Simulation summary

AsTe₂ (10-10) (space group P-3m1), film 14.3 angstroms in thickness; DFT (PBEsol); mean nearest-neighbor separation: 2.802 Å; height difference between the highest and lowest nuclei in the film: 12.92 Å; separation of the closest pair of atoms: 2.704 Å
Pd₄Au₃ (010) (space group Immm), film 9.9 angstroms in thickness; r2SCAN meta-GGA; mean nearest-neighbor separation: 2.804 Å; height difference between the highest and lowest nuclei in the film: 7.953 Å; separation of the closest pair of atoms: 2.784 Å
TaSn₂ (0001) (space group P6₄22), film 7.4 angstroms in thickness; r2SCAN meta-GGA; mean nearest-neighbor separation: 2.844 Å; height difference between the highest and lowest nuclei in the film: 5.331 Å; separation of the closest pair of atoms: 2.742 Å
Sr₃MgIn₂ (110) (space group P4/mmm), film 11.5 angstroms in thickness; r2SCAN meta-GGA; mean nearest-neighbor separation: 3.442 Å; height difference between the highest and lowest nuclei in the film: 9.016 Å; separation of the closest pair of atoms: 3.411 Å
La₃PdGe₃ (010) (space group Imm2), film 10.8 angstroms in thickness; r2SCAN meta-GGA; mean nearest-neighbor separation: 2.791 Å; height difference between the highest and lowest nuclei in the film: 8.844 Å; separation of the closest pair of atoms: 2.419 Å
Sc₆Sb₃AsSe₂ (010) (space group C2/m), film 17.7 angstroms in thickness; r2SCAN meta-GGA; mean nearest-neighbor separation: 2.753 Å; height difference between the highest and lowest nuclei in the film: 16.61 Å; separation of the closest pair of atoms: 2.612 Å
Mg₂Ir₂Si (100) (space group P4/mbm), film 6.1 angstroms in thickness; r2SCAN meta-GGA; mean nearest-neighbor separation: 2.443 Å; height difference between the highest and lowest nuclei in the film: 5.125 Å; separation of the closest pair of atoms: 2.220 Å
Rb₂VCl₃F (100) (space group Immm), film 6.3 angstroms in thickness; HSE06 hybrid DFT (remark: not the ground state); mean nearest-neighbor separation: 2.595 Å; height difference between the highest and lowest nuclei in the film: 4.663 Å; separation of the closest pair of atoms: 2.011 Å
Ba2MgB2S6 (space group C2/m), (100) surface, 9.9 Å film; HSE06 hybrid DFT; mean nearest-neighbor separation: 2.130 Å; height difference between the highest and lowest nuclei in the film: 9.735 Å; separation of the closest pair of atoms: 1.768 Å
KPbF2Br (space group Cmcm), (100) surface, 8.9 Å film; HSE06 hybrid DFT; mean nearest-neighbor separation: 2.568 Å; height difference between the highest and lowest nuclei in the film: 8.786 Å; separation of the closest pair of atoms: 2.244 Å
MoRh (110) (space group P4/mmm), film 9.6 angstroms in thickness; r2SCAN meta-GGA; mean nearest-neighbor separation: 2.640 Å; height difference between the highest and lowest nuclei in the film: 7.568 Å; separation of the closest pair of atoms: 2.589 Å
Y₃Ru₂In (110) (space group P4/mmm), film 9.7 angstroms in thickness; r2SCAN meta-GGA; mean nearest-neighbor separation: 2.903 Å; height difference between the highest and lowest nuclei in the film: 7.596 Å; separation of the closest pair of atoms: 2.734 Å
Fe5Co3 (space group I4/mmm), (100) surface, 9.9 Å film; r2SCAN meta-GGA; mean nearest-neighbor separation: 2.424 Å; height difference between the highest and lowest nuclei in the film: 8.296 Å; separation of the closest pair of atoms: 2.390 Å
SrMgZn₂F₈ (010) (space group Cmmm), film 3.5 angstroms in thickness; HSE06 hybrid DFT; mean nearest-neighbor separation: 2.009 Å; height difference between the highest and lowest nuclei in the film: 2.525 Å; separation of the closest pair of atoms: 1.888 Å
BaPdCuGa (11-20) (space group R3m), film 4.4 angstroms in thickness; r2SCAN meta-GGA; mean nearest-neighbor separation: 2.636 Å; height difference between the highest and lowest nuclei in the film: 2.494 Å; separation of the closest pair of atoms: 2.447 Å
Cs3BP2 (space group C2/c), (110) surface, 19.8 Å film; r2SCAN meta-GGA; mean nearest-neighbor separation: 2.606 Å; height difference between the highest and lowest nuclei in the film: 18.27 Å; separation of the closest pair of atoms: 1.765 Å
SrPtPdO₆ (11-20) (space group P312), film 5.2 angstroms in thickness; r2SCAN meta-GGA; mean nearest-neighbor separation: 1.913 Å; height difference between the highest and lowest nuclei in the film: 4.690 Å; separation of the closest pair of atoms: 1.801 Å
Rb₂VF₂Cl₄ (110) (space group C2/m), film 5.6 angstroms in thickness; HSE06 hybrid DFT; mean nearest-neighbor separation: 2.316 Å; height difference between the highest and lowest nuclei in the film: 3.175 Å; separation of the closest pair of atoms: 1.777 Å
MgLa₃Al₂ (110) (space group P4/mmm), film 10.6 angstroms in thickness; r2SCAN meta-GGA; mean nearest-neighbor separation: 3.237 Å; height difference between the highest and lowest nuclei in the film: 8.547 Å; separation of the closest pair of atoms: 3.166 Å
CaPd4Ge2 (space group P42/mnm), (001) surface, 5.8 Å film; r2SCAN meta-GGA; mean nearest-neighbor separation: 2.545 Å; height difference between the highest and lowest nuclei in the film: 3.885 Å; separation of the closest pair of atoms: 2.448 Å
GaAlAsSb (space group Cm), (010) surface, 10.6 Å film; r2SCAN meta-GGA; mean nearest-neighbor separation: 2.597 Å; height difference between the highest and lowest nuclei in the film: 8.797 Å; separation of the closest pair of atoms: 2.531 Å
TbSeO₃Cl (010) (space group Pnma), film 3.5 angstroms in thickness; DFT (PBEsol); mean nearest-neighbor separation: 1.969 Å; height difference between the highest and lowest nuclei in the film: 2.566 Å; separation of the closest pair of atoms: 1.712 Å
MgLa₂Al (110) (space group P4/mmm), film 8.0 angstroms in thickness; r2SCAN meta-GGA; mean nearest-neighbor separation: 3.220 Å; height difference between the highest and lowest nuclei in the film: 5.707 Å; separation of the closest pair of atoms: 3.107 Å
Ni₂AuZn (100) (space group Pmmn), film 6.4 angstroms in thickness; r2SCAN meta-GGA; mean nearest-neighbor separation: 2.538 Å; height difference between the highest and lowest nuclei in the film: 4.442 Å; separation of the closest pair of atoms: 2.509 Å